DFT results

Ni2GaS3 (space group Cc); r²SCAN+U and PBEsol+U; highest polar longitudinal frequency 385 cm-1
BaWO4 (space group P21/c); r²SCAN; highest polar longitudinal frequency 923 cm-1
K2WCl6 (space group C2/m); r²SCAN+U+rVV10 and HSE06; highest polar longitudinal frequency 344 cm-1
BaAu2O2 (space group I41/amd); r²SCAN; highest polar longitudinal frequency 581 cm-1
ordered ZnSe0.2S0.8 (space group P3m1); r²SCAN; highest polar longitudinal frequency 340 cm-1
CrSiTe3 (space group R-3); r²SCAN+rVV10 and PBEsol+U; highest polar longitudinal frequency 368 cm-1
Mg2MnF6 (space group P-31m); r²SCAN+U and HSE06; highest polar longitudinal frequency 594 cm-1
vacancy-ordered double perovskite Cs2HfI6; r²SCAN and r²SCAN+rVV10; highest polar longitudinal frequency 172 cm-1
LaRhSbO6 (space group P312); PBEsol+U; highest polar longitudinal frequency 668 cm-1
K2NaNiF6 (space group I4/mmm); r²SCAN+U and HSE06; highest polar longitudinal frequency 685 cm-1
GaCrTeO6 (space group P42nm); r²SCAN+U and HSE06; highest polar longitudinal frequency 799 cm-1
Ca2YVO6 (space group P21/c); r²SCAN; highest polar longitudinal frequency 718 cm-1